Computed values

## (112)-oriented Ba₅Sn₃O surface in I4/mcm
r2SCAN results
remark: on (112), N next to Ba, H to Ba and O
r2SCAN NH₃* dissociation barrier: 0.51 eV
r2SCAN transition-state energy for NH₃ dissociation: -0.14 eV

## Na₃GaO₂(O₂) in P-1, (001) facet
r2SCAN results
surface energy per unit area: 0.48 J m-2

## LiAgCaZrF₈ in C2
HSE06 results
volume: 13.0 Å3/atom

## strontium thiogallate (SrGa₂S₄) in Fddd
the study of doping limits (r²SCAN+rVV10, against HSE06's band edges) results
Fermi-level limit for hole doping, measured upward from the top of the valence band: 0.08 eV
n-type Fermi-level pinning position below the conduction band edge: 0.50 eV

## SrAgCuSiTe4 in I-4
HSE06+D3 results
calculated minimum direct band gap: 0.78 eV
calculated band gap with SOC: 0.79 eV
density: 5.99 g/cc
E_hull (compound itself excluded from the hull): 34 meV atom⁻¹

## BaLa₄As₂Se₂S in I4/mmm
r²SCAN+rVV10 results
E_form: -2.14 eV/atom

## dysprosium oxide (Dy₂O₃) in P3m1
r2SCAN results
remark: 4f moments left out
magnetization M: 0.00 μ_B/atom

## LiMnAl₂ in P4/mmm
r2SCAN results
shear modulus μ: 54 GPa
modulus of elasticity: 120 GPa

## Sc₇Ta₂N₁₁ in P4/mmm
r²SCAN+rVV10 results
volume: 11.3 Å3/atom

## (11-20)-oriented 15R-silicon carbide surface
r2SCAN results
IP: 5.58 eV
expt.: SiC (cubic, F-43m): ionisation energy 7 eV (photoemission threshold)

## Ca8PbSn3O16 in P2/m
HSE06 results
calculated band gap: 3.67 eV

## Th₂Ir₂Pt₄Ga in C2/m
r2SCAN results
volume: 18.6 Å3/atom